The reaction Si-O + HCl → Si-Cl + H-O of one molecule with one Si-O bond in Si$_{22}$C$_{22}$O$_{33}$H$_{66}$ supercell representing low-k OSG (SiCOH) with one terminal methyl per Si (at one 1.64 Å bond picked for a low transition state, with the attacked Si bonded to O at 1.61, O at 1.64, O at 1.64 and C at 1.84 Å, and the leaving O to 2 Si at an angle of 127° to the bond) was studied in r²SCAN+rVV10 (remark: this method missed its lab check on reaction energies; the glass is a bond-switching model), where its reaction energy (from the free gas and the empty glass, negative if favourable) equals 0.11 eV.
The reaction Cl* + H* → HCl(g) (recombinative desorption) at facing atoms of two dimer rows (Si-Cl and Si-H) on clean Si(001)-(2×1) apart from the reaction site (lateral cell area of 2.36 nm²) was studied in r²SCAN+rVV10, where its Cl-H distance at the transition state (a bond that the reaction forms) equals 1.41 Å, its Si-H distance at the transition state (a bond that the reaction breaks) equals 2.13 Å, its Si-Cl distance at the transition state (a bond that the reaction breaks) equals 2.76 Å and its lower bound on the transition state's imaginary frequency equals 112 cm-1.
Within r²SCAN with semicore states, an In atom (bonded to 6 O at 2.05 to 2.63 Å) in amorphous indium gallium zinc oxide with an atomic ratio of In:Ga:Zn = 2:1:1 (non-defective cell, melt-quench realization 4) (remark: such values missed their lab check, which had only other elements; a learned potential made the glass) is found to have a quadrupole coupling C_Q of ¹¹⁵In of -235 MHz.
Si-N bond breaking by H2O (aqueous, Si3N4 cluster model Si(NHSiH$_3$)$_2$F-NHSiH$_3$) (associative pathway in pure water, 3 extra explicit H2O) was studied in r²SCAN-D4/SMD//B3LYP-D4 (remark: this method missed its lab check; ωB97M-V's Si-N barriers are far below those from measured etch rates), where its Gibbs energy barrier at 25 °C (largest rise from the reactants or any minimum reached first) equals 51.4 kJ/mol and its log10 of the Eyring rate per bond in s⁻¹ (25 °C, in pure water) equals 3.8.
An O atom (bonded to 1 In and 3 Zn; 2.78 Å from the defect) at interstitial H (charge +1; as a hydroxyl; nearest metals Zn at 2.4 Å, Zn at 2.5 Å, Ga at 2.6 Å, Zn at 2.7 Å and In at 2.7 Å) in amorphous In-Ga-Zn oxide (In:Ga:Zn = 1:3:2) was studied in r2SCAN (remark: such values missed their lab check; a learned potential made the glass), where its quadrupole coupling C_Q of ¹⁷O equals -1.18 MHz and its field-gradient asymmetry η equals 0.49.
Within HSE06 on r²SCAN geometries, an O atom (bonded to 3 In at 2.02 to 2.13 Å) in amorphous InGaZnO$_4$ with a low mass density of 4.75 g cm⁻³ (non-defective cell, melt-quench realization 2) (remark: such values missed their lab check; a learned potential made the glass) is found to have a quadrupole coupling C_Q of ¹⁷O of 6.26 MHz.
an isolated system of one neutral chlorine atom and one neutral mercury atom (pair energy minus the sum of the isolated-atom energies, lowest state found) was studied in scalar-relativistic CCSD(T) (remark: not checked against measurements), where its interaction energy (1 Å apart) equals 150.3 eV, its interaction energy (1.1 Å apart) equals 96.96 eV, its interaction energy (1.2 Å apart) equals 63.47 eV, its interaction energy (1.3 Å apart) equals 41.65 eV, its interaction energy (1.4 Å apart) equals 27.10 eV and its interaction energy (1.5 Å apart) equals 17.30 eV.
Within rev-vdW-DF2, SiMe2(NMe2)2 adsorbed on bare β-Mo2N(001) (not dissociated, surface concentration 0.69E14 cm-2) (remark: the surface is metastable, as it has a lower form) is found to have a shortest bond from adsorbate N to surface Mo of 2.38 Å.
Within r²SCAN+rVV10, rock-salt AlN co-doped with 8.33 at.% Zn and 4.17 at.% V (cation basis) (zero stress, one Al$_{42}$Zn$_4$V$_2$N$_{48}$ special quasirandom structure (SQS)) is found to have a mean Bader charge of Al of 2.54 e, a mean Bader charge of V of 2.06 e, a mean Bader charge of Zn of 1.22 e and a mean Bader charge of N of -2.41 e.
Within rev-vdW-DF2, the reaction cyclo[C(CH2)CHCHCHCH]* → cyclo[C(CH)CHCHCHCH]* + H* on Ir(111) is found to have a C-H distance in the transition state (breaking bond) of 1.51 Å, a magnitude of the transition state's imaginary frequency (rigid slab) of 837 cm-1, a net Bader charge on the adsorbate in the transition state of -0.23 e and a zero-point correction to the forward barrier of -0.16 eV.
Tantalum replacing carbon in β-silicon carbide (q = +3, Ta displaced from the lattice site on relaxation, similar to a vacancy–interstitial complex, without phonon–carrier scattering) was studied in r²SCAN + T-matrix and Boltzmann transport (remark: this method missed its lab check on dopants that give free carriers; the defect's scattering is probably a little low; may not be converged in the phonon mesh), where its lattice thermal conductivity at 300 K (1e17 defects/cm³) equals 497 W/(m K), its lattice thermal conductivity at 300 K (1e18 defects/cm³) equals 450 W/(m K), its lattice thermal conductivity at 300 K (1e19 defects/cm³) equals 300 W/(m K) and its lattice thermal conductivity at 300 K (1e20 defects/cm³) equals 115 W/(m K).
Within r²SCAN+rVV10, a short-circuited RhAl(110)/ZrO$_2$(001)/RhAl(110) capacitor with a ferroelectric Pca2_1 film (single-domain film of 8 cation layers, sharp interfaces, RhAl (CsCl structure) strained to the film lattice, P relative to cubic fluorite) (remark: not checked against measurements) is found to have an out-of-plane zero-field polarization of the structure in the film's middle (counted from cubic fluorite) of 60.2 μC/cm², an electric displacement field in the film's middle of 60.8 μC/cm², an out-of-plane strain in the film's middle (relative to the bulk at the same in-plane lattice) of -0.3 % and a mean out-of-plane polar cation-anion offset in the bulk of 0.29 Å.
Within r²SCAN ΔSCF on r²SCAN+rVV10 geometries, a C atom (in C7H9Ru; bonded to 3 C and Ru) of the adsorbed product of the step O-H* + Ru(EtCp)2 → O-Ru(EtCp)* + EtCpH on OH-terminated m-HfO$_2$($\bar{1}$11) (terminal OH: 2.3 nm⁻², bridging OH: 2.3 nm⁻²) (areal coverage of 0.76 per square nanometer) (remark: its lab check passed, but had no case like this; the product may have lower forms) is found to have a core-level C 1s binding energy (from the vacuum level of the adsorbate-free surface, calibrated to one measured line) of 290.20 eV.
Li_ad on free-standing ML 2H-MoSe$_2$ was studied in r²SCAN+rVV10 (remark: depends on the cell's size; not checked against measurements), where its binding energy of the free neutral atom to the sheet (positive if bound) equals 1.68 eV.
gaseous AlH3(OH2)⁺ (doublet, cation of: aquatrihydridoaluminium) was studied in ωB97X-D3(BJ), where its zero-point energy equals 1.171 eV, its lowest harmonic wavenumber equals 250 cm-1 and its highest harmonic wavenumber equals 3822 cm-1.
the gas-phase dissociative ionization e⁻ + Hf(vinyl)(OMe)3 → Hf(OMe)3⁺ + C2H3 + 2 e⁻ was studied in PBE0-D3(BJ)//ωB97X-D3(BJ) (remark: not checked against measurements), where its thermochemical threshold energy at 0 K equals 9.58 eV.